{"formula": "loss of H⁺ and H2O from the neutral complex [Ta(C6H4O2)2(OH)(H2O)2] to form [Ta(C6H4O2)2(OH)2]⁻ in water", "case": "ligand, in any protonation state: catecholate", "xc": "PBE0-D3(BJ)/SMD//B3LYP-D4 with no outer waters and a literature proton hydration energy", "remark": "the same calculation in ωB97M-V/SMD missed its lab check; the method's mean absolute error on like measurements is 4.1 log units", "pK_a at 25 °C": -3.0}
{"formula": "the aqueous equilibrium [Ba(C2H7O7P2)(H2O)6]⁺ + H2O ⇌ [Ba(C2H6O7P2)(H2O)7] + H⁺", "case": "ligand, in any protonation state: 1-hydroxyethane-1,1-diphosphonate", "xc": "r²SCAN-D4/SMD//B3LYP-D4 with no outer waters and a literature proton hydration energy", "remark": "the same calculation in ωB97M-V/SMD missed its lab check; the method's mean absolute error on like measurements is 4.0 log units", "pK_a at 25 °C": 2.4}